According to DFT (PBEsol), MnFeCo (space group I4mm) (-1% uniaxial strain along [110]) (remark: doubtful) has a V/N of 10.2 A^3/atom.